Simulation summary

β-gallium oxide (C2/m, no. 12), complex formed by a Ga vacancy and a N atom occupying an O lattice site (VGa–NO), on the Ga site with 4 O neighbours at a mean 1.84 Å and the O site with 3 Ga neighbours at a mean 1.91 Å, net spin 1 μB at charge +3 and 0 μB at charge +2, in a metastable form at charge +2; HSE06 (remark: one charge is never the lowest (negative U); the same atoms are lower as another defect; it has rearranged away from the named sites; the host also self-traps holes; such energies were too low in their lab check); optical ionization energy (vertical) for hole detrapping from charge +3: 3.81 eV
beta-Si3N4 (P63/m), O on N's site next to a vacancy of N, on the N site with 3 Si neighbours at a mean 1.73 Å and the N site with 3 Si neighbours at a mean 1.74 Å, net spin 0 μB at charge -2 and 1 μB at charge -3; HSE06 (remark: such energies were too low in their lab check); E_opt (vertical), electron photoionization to the conduction band from charge -3: 1.66 eV; vertical optical emission energy, defect to valence band, charge -3 before capture: 4.10 eV
rutile titanium dioxide, Os atom occupying a Ti lattice site (OsTi), net spin 2 μB at charge 0 and 1 μB at charge -1; HSE06 (remark: depends on the cell's size; such energies were too low in their lab check); E_opt (vertical), electron photoionization to the conduction band from charge -1: 1.33 eV
low quartz (silica), complex formed by interstitial Cu and a B atom occupying a Si lattice site (Cu_i–B_Si), net spin 1 μB at charge -1 and 0 μB at charge -2, in a metastable form at charge -2; HSE06 (remark: one charge is never the lowest (negative U); such energies were too low in their lab check); E_opt (vertical), electron photoionization to the conduction band from charge -2: 2.75 eV; vertical optical emission energy, defect to valence band, charge -2 before capture: 5.07 eV
fluorite calcium fluoride, interstitial H (H_i), net spin 0 μB at charge +1 and 1 μB at charge 0; HSE06 (remark: one charge is never the lowest (negative U); such energies were too low in their lab check); E_opt (vertical), electron photoionization to the conduction band from charge 0: 9.12 eV; vertical optical emission energy, defect to valence band, charge 0 before capture: 0.33 eV
HfZrO4 (Pc), interstitial O, net spin 0 μB at charge +2 and 1 μB at charge +1, in a metastable form at charge +1; DD-r2SCAN (remark: one charge is never the lowest (negative U); the host also self-traps holes; such values missed their lab check); optical ionization energy (vertical) for hole detrapping from charge +2: 5.58 eV
hafnon (hafnium silicate), Sb atom occupying a Hf lattice site (SbHf), net spin 1 μB at charge -4 and 0 μB at charge -5; HSE06 (remark: one charge is never the lowest (negative U); it has rearranged away from the named sites; an unsure charge correction; such energies were too low in their lab check); E_opt (vertical), electron photoionization to the conduction band from charge -5: 2.05 eV; vertical optical emission energy, defect to valence band, charge -5 before capture: 5.19 eV
monoclinic ZrO2 (P21/c), interstitial N, net spin 1 μB at charge +4 and 0 μB at charge +3, in a metastable form at charge +3; HSE06 (remark: one charge is never the lowest (negative U); the host also self-traps holes; such energies were too low in their lab check); optical ionization energy (vertical) for hole detrapping from charge +4: 2.71 eV
ZrSiO4 (I41/amd), P on Si's site, net spin 0 μB at charge +1 and 1 μB at charge 0; HISS (remark: one charge is never the lowest (negative U); such values missed their lab check); E_opt (vertical), electron photoionization to the conduction band from charge 0: 1.84 eV; vertical optical emission energy, defect to valence band, charge 0 before capture: 5.57 eV
wurtzite AlN (P63mc), O on N's site, net spin 0 μB at charge +1 and 1 μB at charge 0; HSE06 (remark: one charge is never the lowest (negative U); such energies were too low in their lab check); E_opt (vertical), electron photoionization to the conduction band from charge 0: 1.85 eV; vertical optical emission energy, defect to valence band, charge 0 before capture: 3.74 eV
wurtzite beryllium oxide (P63mc, no. 186), B atom occupying a Be lattice site (BBe), net spin 0 μB at charge -1 and 1 μB at charge -2; r²SCAN (remark: it has rearranged away from the named sites; one charge is never the lowest (negative U); such energies were too low in their lab check); E_opt (vertical), electron photoionization to the conduction band from charge -2: 3.16 eV; vertical optical emission energy, defect to valence band, charge -2 before capture: 5.39 eV